Computed values

layered hexagonal ZnO alloyed with Be (8.33% of the cation sublattice), flat layers imposed, epitaxial constraint: wurtzite-phase (0001), biaxial strain +1%, single quasirandom configuration, Zn$_{44}$Be$_{4}$O$_{48}$ by PBEsol (remark: not checked against measurements) => unit-cell dimension a 3.214 Å, lattice constant c 4.876 Å
non-crystalline In–Ga–Zn oxide with [In]:[Ga]:[Zn] = 2:3:1, O atom (bonded to 1 In and 2 Ga; 3.46 Å from the defect) at interstitial H (charge -1; as a hydroxyl; nearest metals Ga at 2.5 Å, In at 2.6 Å, In at 2.7 Å, In at 3.0 Å and In at 3.2 Å) by HSE06 on r2SCAN geometries (remark: such values missed their lab check; a learned potential made the glass; it may ionize in a larger cell; metals trap two of the electrons, and in HSE06 such forms are almost never as stable as charge +1) => ¹⁷O C_Q 4.56 MHz
ruthenium monoaluminide [Pm$\bar{3}$m], scandium diffusion by exchange with a vacancy, starting from an Sc_Ru–V_Ru pair, whose minimum-energy arrangement puts Sc on the Al sublattice by optB86b-vdW on r2SCAN geometries (remark: not checked against measurements; the host rearranges differently round the pair and the lone vacancy) => binding energy of the solute–vacancy pair (positive values mean binding) 0.11 eV
reaction Hf(NH2)CpCl3* → HfCp(NH)Cl3* + H* on Hf/N-terminated HfN(100) by RPBE//rev-vdW-DF2 => E$_{TS}$ − E$_{IS}$, with the adsorbed reactant as initial state 1.13 eV
F/Ag(111) with 3.5 F atoms nm⁻² adsorbed on the originally clean surface, reaction HF(g) → F(surface) + 1/2 H2(g), lateral cell area of 0.86 nm² by r2SCAN+rVV10 (remark: this method missed its lab check) => mean ΔE$_{rxn}$ from zero up to this coverage -0.08 eV
gas-phase formation of InHF$_{2}$ and SiF(CH$_{3}$)$_{3}$ from InF$_{3}$ and SiH(CH$_{3}$)$_{3}$ via ligand exchange by CCSD(T)//ωB97X-D3(BJ) (remark: not checked against measurements) => ΔH of reaction at 298 K -136.2 kJ/mol
non-crystalline In–Ga–Zn oxide with [In]:[Ga]:[Zn] = 10:1:1, O atom (bonded to 3 In; 2.57 Å from the defect) at an O vacancy holding one H (charge +1; as H on metal; the missing O was bonded to 3 In and 1 Zn; nearest metals In at 2.2 Å, In at 2.3 Å, Zn at 2.7 Å, In at 2.7 Å and Zn at 3.6 Å) by LAK on r2SCAN geometries (remark: such values missed their lab check; a learned potential made the glass) => ¹⁷O C_Q 3.73 MHz
MgO$_{2}$Zn [Pmc2$_{1}$], P$_{\mathrm{Zn}}$ center, alloy with an ordered atomic arrangement by r2SCAN => Bader charge of the P atom in charge state +3 3.88 e, Bader charge of the P atom in charge state +1 2.31 e
S vacancy near the interface of amorphous HfO$_{2}$ on single-layer MoS$_{2}$, 1.5 Å into the monolayer MoS2 from interface 1, total charge +2, reaction: H in the S vacancy + H on a nearby anion → the vacancy + H2 by r2SCAN+rVV10 (remark: one path at one site in one model; the H2 is bound to the site; not checked against measurements) => energy barrier from the initial state to the transition state 0.31 eV, activation energy for the reverse reaction, E$_{a}$,r 0.10 eV, total-energy change from initial to final state 0.21 eV
step in which adsorbed Co(CH$_{2}$CHCH$_{2}$)(CO)$_{3}$ and adsorbed H react to give adsorbed Co(CO)$_{3}$ and adsorbed CH$_{3}$CHCH$_{2}$ on Co/Si-terminated CoSi$_{2}$(110) by harmonic transition-state theory on optB88-vdW//rev-vdW-DF2 (remark: the same calculation in rev-vdW-DF2 missed its lab check on barriers; the path may rise further; only an estimate, as no saddle converged) => log10(k$_{rev}$/s⁻¹) at 300 °C, per site at unit coverages -14.7
OH-terminated amorphous SiO$_{2}$ (4.1 OH nm⁻²), reaction (O)2BCl* + H2O → (O)2B(OH)* + HCl (co-reactant's ligand exchange; following O-H* + BCl3 → O-BCl2* + HCl and then O-H* + O-BCl2* → (O)2BCl* + HCl; the grafted B is bonded to two O of the surface), periodic cell with a 1.45 nm² cross section by transition-state theory on HSE06-D3(BJ)//r2SCAN+rVV10 (remark: r2SCAN+rVV10 missed its lab check on barriers; one patch of a glass that a learned potential made) => log10 reaction rate (s⁻¹ per free site, from the gas, 1 Torr, 100 °C) -0.4, log10 reaction rate (s⁻¹ per free site, from the gas, 1 Torr, 200 °C) -0.2, log10 reaction rate (s⁻¹ per free site, from the gas, 1 Torr, 300 °C) -0.1, log10 reaction rate (s⁻¹ per free site, from the gas, 1 Torr, 400 °C) 0.0, log10 of the rate constant (s⁻¹) for reaction from the adsorbed state at 100 °C 7.3, log10 of the rate constant (s⁻¹) for reaction from the adsorbed state at 200 °C 8.4
hydroxylated monoclinic ZrO2(-111), with 4.5 bridging OH per nm², surface O atom (bonded to 2 Zr, and to O of the adsorbate; 0.3 Å below the adsorbate-free surface's top heavy atom) beside adsorbed atomic O, coverage 0.75 per nm² by HSE06 ΔSCF on r2SCAN+rVV10 geometries (remark: its lab check passed, but had no case like this; a bond of the surface opens; less sure, as electrons probably drifted into a level that the hole pulls down) => O 1s binding energy (referenced to the vacuum level of the adsorbate-free surface, calibrated to one measured line) 536.67 eV, O 1s relative binding energy (substrate line set to zero) 2.04 eV